First-principles data

BaRhIrP2 in I-4m2 by r²SCAN => resistivity at 300 K of a square wire 8 nm wide in r2SCAN 46.2 μΩ cm